First-principles data

| Compound | Symmetry | Case | Functional | Remark | Principal ⁷³Ge hyperfine value (smallest in size) [MHz] | Principal ⁷³Ge hyperfine value (middle in size) [MHz] | Principal ⁷³Ge hyperfine value (largest in size) [MHz] |
|---|---|---|---|---|---|---|---|
| tetragonal germanium(IV) oxide | - | pair made of Al on the Ge site and N on the O site, charge +1, spin 1/2, about C1 symmetry, nucleus: Ge with 6 O at 1.82 to 2.03 Å, 2.78 Å from the atom with the most spin | HSE06 hybrid DFT | this charge is never the stable one; the isotropic part lacks core polarization | -6.38 | -6.53 | -9.07 |
| diamond-cubic Ge | Fd-3m | vacancy of Ge next to interstitial F, at the measured lattice, charge -1, spin 1, about Cs symmetry, nucleus: Ge with 4 Ge at 2.45 to 2.53 Å, 4.39 Å from the atom with the most spin, mean of 2 alike | HSE06 hybrid DFT | the ground state is unsure; probably depends on the cell's size; the isotropic part lacks core polarization | -14.6 | -15.0 | -18.4 |